Task: estimate the HSE12s result for monoclinic InGaBAlAs4 (Pm, no. 6).
Answer: theoretical band gap 0.48 eV

Q: What does GGA-PBEsol give for rhombohedral CdInPSe (R3m, no. 160)?
A: The lowest optical phonon at the zone centre (negative if imaginary) is 41.49 cm⁻¹.